{"formula": "Al1 Te1 Tm2", "sg": "Cmcm", "xc": "r²SCAN+rVV10", "density [g/cm³]": 7.96, "energy above competing phases [meV/atom]": -24, "states at Fermi level [per eV per atom]": 0.58}
{"formula": "nickel(II) niobate", "sg": "C2/c", "xc": "r²SCAN+U+rVV10", "density [g/cm³]": 4.41, "energy above competing phases [meV/atom]": 185}
{"formula": "Bi1 In1 S3", "sg": "P21/m", "xc": "r²SCAN+rVV10", "density [g/cm³]": 5.61, "energy above competing phases [meV/atom]": 29, "cohesive energy [eV/atom]": 3.48}
{"formula": "La1 Na1 P2 S6", "sg": "P-31c", "xc": "r²SCAN", "density [g/cm³]": 2.63, "energy above competing phases [meV/atom]": 90, "cohesive energy [eV/atom]": 4.00}
{"formula": "lithium metathiogermanate", "sg": "P61", "xc": "r²SCAN", "density [g/cm³]": 2.49, "energy above competing phases [meV/atom]": -20, "cohesive energy [eV/atom]": 3.68}
{"formula": "Gd1 Zn2", "sg": "Imma", "xc": "r²SCAN", "density [g/cm³]": 7.92, "energy above competing phases [meV/atom]": -42, "cohesive energy [eV/atom]": 2.72, "states at Fermi level [per eV per atom]": 0.72}
{"formula": "ThRh3C", "sg": "Pm-3m", "xc": "r²SCAN+rVV10", "density [g/cm³]": 12.13, "cohesive energy [eV/atom]": 6.75, "states at Fermi level [per eV per atom]": 1.059}
{"formula": "BaMgNi2", "sg": "Pmma", "xc": "r²SCAN", "density [g/cm³]": 5.26, "energy above competing phases [meV/atom]": 168, "cohesive energy [eV/atom]": 3.22, "states at Fermi level [per eV per atom]": 0.66}
{"formula": "B32 N1 Y8", "sg": "Imm2", "case": "without spin polarization", "xc": "r²SCAN", "density [g/cm³]": 4.32, "cohesive energy [eV/atom]": 6.34, "states at Fermi level [per eV per atom]": 0.16}
{"formula": "Ag5 Ca2 Zn5", "sg": "Cmmm", "xc": "r²SCAN+rVV10", "density [g/cm³]": 6.98, "energy above competing phases [meV/atom]": 19, "cohesive energy [eV/atom]": 2.59, "states at Fermi level [per eV per atom]": 0.37}
{"formula": "Ta", "sg": "Im-3m", "xc": "r²SCAN+D4", "density [g/cm³]": 16.71, "states at Fermi level [per eV per atom]": 1.22, "expt.": "density 16600 kg/m³ (at STP)"}
{"formula": "Ca5 N6 Si2", "sg": "C2/m", "xc": "r²SCAN", "density [g/cm³]": 3.08, "energy above competing phases [meV/atom]": -30, "cohesive energy [eV/atom]": 5.08}
{"formula": "beta-calcium digermanide", "xc": "r²SCAN+rVV10", "density [g/cm³]": 4.44, "energy above competing phases [meV/atom]": -44, "cohesive energy [eV/atom]": 4.02, "states at Fermi level [per eV per atom]": 0.11}
{"formula": "Mo1 N2 Ti1", "sg": "P63/mmc", "case": "without spin polarization", "xc": "r²SCAN", "density [g/cm³]": 7.33, "cohesive energy [eV/atom]": 6.01, "states at Fermi level [per eV per atom]": 0.688}
{"formula": "ordered ZnSe0.8S0.2", "sg": "R3m", "xc": "r²SCAN+rVV10", "density [g/cm³]": 5.14, "energy above competing phases [meV/atom]": 8, "cohesive energy [eV/atom]": 3.08}
{"formula": "Ba3 Fe2 O6", "sg": "I4/mmm", "xc": "r²SCAN", "density [g/cm³]": 6.02, "energy above competing phases [meV/atom]": -12, "cohesive energy [eV/atom]": 5.39}